Computed values

Formula; Case; Method; Remark; Result
heterostructure of monolayer ZrSe2 on polar monolayer CuBiP2Se6; (√3×√3)R30° on (1×1), polar layer strained to fit, with ZrSe2 on its Cu-free face and its dipole pointing away from that face; HSE06 on r2SCAN+rVV10 geometries; not checked against measurements; calculated band gap 1.21 eV
La/Mo-codoped Hf0.5Zr0.5O2 in the antipolar Pbca phase, 12.5 cation% La and 6.25 cation% Mo; stress-free, Hf13Zr13La4Mo2O64 SQS supercell, one configuration; r2SCAN meta-GGA; not checked against measurements; calculated band gap (counting any defect levels) 2.09 eV
La-doped monoclinic Hf0.25Zr0.75O2 (P21/c) with La on 12.5% of cation sites and charge-compensating vacancies on 3.12% of O sites; stress-free, Zr21Hf7La4O62 SQS supercell, one configuration; r2SCAN+rVV10; not checked against measurements; calculated band gap (counting any defect levels) 4.04 eV
wurtzite ZnO with Li on 4.17% of the cation sites and Al on 4.17% of the cation sites; stress-free, one quasi-random Zn44Li2Al2O48 cell; HSE06 on r2SCAN+rVV10 geometries; this method missed its lab check; calculated band gap (counting any defect levels) 2.61 eV
a (100) superlattice of rutile TiO2 and HfO2; 7 and 1 cation planes in turn, stress-free, space group P2/m; DD-PBE0 on r2SCAN+rVV10 geometries; "not checked against measurements; the rutile cell can't hold a distortion that may lower it"; calculated band gap 3.13 eV
polar orthorhombic (Pca21) HfO2 with Ba on 3.12% of the cation sites and Mo on 3.12% of the cation sites; stress-free, one quasi-random Hf30BaMoO64 cell, uniform polarization reversal through the tetragonal structure; HSE06 on r2SCAN+rVV10 geometries; -; calculated band gap (at the transition state) 3.40 eV
AlN:Sr,Ge (4.17 and 4.17 cat%, respectively), layered hexagonal structure with the layers fixed flat; stress-free, Al44Sr2Ge2N48 SQS supercell, one configuration; HSE06 on r2SCAN+rVV10 geometries; this method missed its lab check; calculated band gap (counting any defect levels) 3.70 eV
NaCl-type GaN with 12.5% Be and 12.5% Ti substitution on the cation sublattice; stress-free, Ga36Be6Ti6N48 SQS supercell, one configuration; HSE06 on r2SCAN+rVV10 geometries; this method missed its lab check; calculated band gap (counting any defect levels) 2.72 eV
polar o-Hf0.5Zr0.5O2 with 6.25% of the cations replaced by Sn; in-plane cell vectors of the polar phase's (001) plane scaled by 0% biaxial strain, own orientation of lowest energy, one special quasi-random Hf15Zr15Sn2O64 cell; DFT (PBEsol); not checked against measurements; calculated band gap (counting any defect levels) 3.64 eV
Pca2₁ ZrO2 with 6.25% La on cation sites, compensated by vacancies on 1.56% of O sites; in-plane cell vectors of the polar phase's (001) plane scaled by +2% biaxial strain, own orientation of lowest energy, one special quasi-random Zr30La2O63 cell; r2SCAN meta-GGA; not checked against measurements; calculated band gap (counting any defect levels) 3.92 eV
Pca2₁ HfO2 with 6.25% Ca on cation sites, compensated by vacancies on 3.12% of O sites; +2% biaxially strained (111) film, disorder represented by a single Hf30Ca2O62 SQS, concerted polarization flip along the tetragonal pathway; HSE06 on r2SCAN+rVV10 geometries; the tetragonal structure is distorted; calculated band gap (at the transition state) 5.33 eV
tetragonal (P42/nmc) HfO2 with Ag on 6.25% of the cation sites and compensating vacancies on 4.69% of the O sites; stress-free, one quasi-random Hf30Ag2O61 cell; r2SCAN meta-GGA; "not checked against measurements; the tetragonal cell is distorted, and is tetragonal only on average"; calculated band gap (counting any defect levels) 3.09 eV
Gd-doped monoclinic ZrO2 (P21/c) with Gd on 12.5% of cation sites and charge-compensating vacancies on 3.12% of O sites; in-plane cell vectors of the polar phase's (001) plane scaled by +2% biaxial strain, own orientation of lowest energy, one special quasi-random Zr28Gd4O62 cell; HSE06 on r2SCAN+rVV10 geometries; "not checked against measurements; 4f levels left out"; calculated band gap (counting any defect levels) 5.10 eV
polar orthorhombic (Pca21) HfO2 with N on 3.12% of the anion sites and compensating vacancies on 1.56% of the O sites; clamped to the polar phase's (001) plane at 0% biaxial strain, in its own lowest orientation, Hf32O61N2 cell; DFT (PBEsol); not checked against measurements; calculated band gap (counting any defect levels) 3.42 eV
Al0.67Sc0.33N:Ca,Ti (2.08 and 2.08 cat%, respectively), layered hexagonal structure with the layers fixed flat; stress-free, Al30Sc16TiCaN48 SQS supercell, one configuration; DFT-LDA; the same calculation in HSE06 missed its lab check; calculated band gap (counting any defect levels) 1.36 eV
Pca2₁ HfO2 with 6.25% Ba on cation sites, compensated by vacancies on 3.12% of O sites; (111) thin film, in-plane biaxial strain +2%, one Hf30Ba2O62 quasirandom supercell, homogeneous ferroelectric switching along the Pbcm path in which O²⁻ penetrates the cation planes; HSE06 on r2SCAN+rVV10 geometries; -; calculated band gap (at the transition state) 5.04 eV
monolayer SnSSe on monolayer ZrS2, S-Sn-Se from the bottom, in AbC BcA stacking; stacking written from the bottom layer up, anion sites capitalized, lattice mismatch fully accommodated by strain; rev-vdW-DF2 with spin-orbit coupling; not checked against measurements; calculated band gap 0.53 eV
polar o-ZrO2 with 12.5% of the cations replaced by Ce; 0% biaxially strained (001) film, disorder represented by a single Zr28Ce4O64 SQS, concerted polarization flip along the tetragonal pathway; HSE06 on r2SCAN+rVV10 geometries; -; calculated band gap (at the transition state) 4.01 eV
Hf0.5Zr0.5O2 (polar orthorhombic, No. 29) doped with Y on 3.12% of cation sites and F on 1.56% of anion sites; stress-free, single Zr16Hf15YO63F special quasirandom structure, collective polarization reversal through the nonpolar tetragonal intermediate; HSE06 on r2SCAN+rVV10 geometries; -; calculated band gap (at the transition state) 5.97 eV
(La, H)-codoped Pbcn HfO2 with 3.12% of the cations replaced by La and 1.56% of the anions by H; stress-free, Hf31LaO63H SQS supercell, one configuration; r2SCAN meta-GGA; not checked against measurements; calculated band gap (counting any defect levels) 5.18 eV
Hf0.5Zr0.5O2:(Sr,Ta) in the polar Pca2₁ phase, on 3.12% and 6.25% of cation sites respectively; 0 GPa, one Zr15Hf14Ta2SrO64 quasirandom supercell, spatially uniform +P to −P switching, cross-plane oxygen motion through Pbcm; HSE06 on r2SCAN+rVV10 geometries; -; calculated band gap (at the transition state) 5.19 eV
Zn-Ge codoped zincblende AlN with 16.7% and 16.7% of the cations replaced, respectively; stress-free, Al32Zn8Ge8N48 SQS supercell, one configuration; r2SCAN meta-GGA; the same calculation in HSE06 missed its lab check; calculated band gap (counting any defect levels) 2.72 eV
Gd-doped antipolar orthorhombic Pbca HfO2 with 12.5% Gd on the cation sites and 3.12% charge-compensating O vacancies on the O sites; in-plane cell vectors of the polar phase's (111) plane scaled by -2% biaxial strain, own orientation of lowest energy, one special quasi-random Hf28Gd4O62 cell; HSE06 on r2SCAN+rVV10 geometries; "not checked against measurements; 4f levels left out"; calculated band gap (counting any defect levels) 5.62 eV
wurtzite AlN co-doped with Mg (16.7% of cation sites) and Zr (16.7% of cation sites); uniform switching path through layered-hexagonal, (0001) film, ε_biax = +3%, one quasirandom Al32Mg8Zr8N48 cell; HSE06 on r2SCAN+rVV10 geometries; -; calculated band gap (at the transition state) 1.74 eV
6-layer stack of BN in Ab Bc Ab Ca Ab Bc stacking; atomic planes listed from the bottom, A/B/C for anions and a/b/c for cations; optB86b-vdW; not checked against measurements; calculated band gap 4.17 eV
non-polar orthorhombic (Pbcn) HfO2 with Y on 3.12% of the cation sites and V on 3.12% of the cation sites; stress-free, one quasi-random Hf30YVO64 cell; HSE06 on r2SCAN+rVV10 geometries; not checked against measurements; calculated band gap (counting any defect levels) 3.66 eV
Pca2₁ HfO2 with 6.25% Sr on cation sites, compensated by vacancies on 3.12% of O sites; (111) film, in-plane biaxial strain -2%, a single quasi-random Hf30Sr2O62 configuration, best (lowest) unconstrained path found for reversing P in 32 f.u.; HSE06 on r2SCAN+rVV10 geometries; -; calculated band gap (at the transition state) 5.64 eV
polar o-HfO2 with 12.5% of the cations replaced by La, placed by filling adjacent cation planes normal to its b axis in turn, and 3.12% of the O sites vacant for compensation; Hf28La4O62 simulation cell under stress-free conditions, homogeneous 180° switching through the Pbcm structure with oxygen crossing the metal-atom planes; HSE06 on r2SCAN+rVV10 geometries; includes an atom's hop to another site; calculated band gap (at the transition state) 4.86 eV
polar orthorhombic (Pca21) HfO2 with N on 1.56% of the anion sites and H on 1.56% of the anion sites; stress-free, Hf32O62NH cell; HSE06 hybrid DFT; not checked against measurements; calculated band gap (counting any defect levels) 5.44 eV
antiparallel-stacked heterobilayer of CdCl2 atop GaSe with the stacking sequence AbbA BaC; stacking written from the bottom layer up, anion sites capitalized, lattice mismatch fully accommodated by strain; r2SCAN+rVV10; not checked against measurements; calculated band gap 2.21 eV
layered hexagonal (held flat) AlN with Li on 2.08% of the cation sites and Si on 4.17% of the cation sites; stress-free, one quasi-random Al45Si2LiN48 cell; HSE06 on r2SCAN+rVV10 geometries; this method missed its lab check; calculated band gap (counting any defect levels) 4.69 eV
Er-doped antipolar orthorhombic Pbca ZrO2 with 6.25% Er on the cation sites and 1.56% charge-compensating O vacancies on the O sites; in-plane cell vectors of the polar phase's (001) plane scaled by -2% biaxial strain, own orientation of lowest energy, one special quasi-random Zr30Er2O63 cell; HSE06 on r2SCAN+rVV10 geometries; "not checked against measurements; 4f levels left out"; calculated band gap (counting any defect levels) 4.94 eV